Be2Ge2PAs3 [C2] was studied in DFT-PBEsol, where its formation energy equals -0.19 eV per atom.
Within DFT-PBEsol, the neutral As vacancy (site 3 of 7) in Al2Ga4InAs7 [R3m] (42-atom cell, from the pure elements) is found to have a formation energy of 3.81 eV.
Within DFT-PBEsol, the (11-20) surface of Nb2AuC [R3m] (9.4 Å film) is found to have a work function of 3.53 eV.
the Ni4PtFe4Mn (110) surface [P4mm] (5.4 Å film) was studied in DFT-PBEsol, where its mean distance to the nearest neighbour equals 2.448 Å, its distance between the film's outermost nuclei equals 4.204 Å and its shortest distance between two atoms equals 2.398 Å.
Within DFT-PBEsol, CrMoW2N4 [P-62m] is found to have a calculated band gap of 0.00 eV.
Ge5Se5S [Cm] was studied in DFT-r2SCAN (remark: doubtful: it includes the strain energy of another functional's geometry), where its energy of mixing from Ge5Se6 and Ge5S6 in the C2/m structure equals -0.999 meV/atom.
Within DFT-r2SCAN, a Sn substitutional on vanadium in scheelite scandium vanadate (1 in 10) is found to have a net spin moment of the cell of 1 μB and a largest spin moment on one atom of 0.087 μB.
An Ir substitutional on Nb (6-fold site) in Nb3Si2 [P4/mbm] (16.7% Ir) was studied in HSE12s (remark: doubtful: the average over energy may be far from the value at the Fermi level itself, and can even change the other way), where its density of states within about 0.4 eV of the Fermi level equals 0.467 states/eV per atom.